Calculations on the (11-20) surface plane of AgCrSeTe (space group R3m) (5.6 Å slab) with GGA-PBEsol yield a calculated band gap of 0.00 eV.
Calculations on In4SbAsP2 (space group P-42m) with r²SCAN (remark: doubtful: so small a gap may close between the k-points) yield a calculated band gap of 0.02 eV.
With HSE06@PBE, we obtain for B4P3N (space group P-43m) a calculated band gap of 1.36 eV.
Calculations on ordered Mg0.5Cd0.5F2 (space group P4/mmm) with HSE06@PBE yield a calculated band gap of 6.04 eV.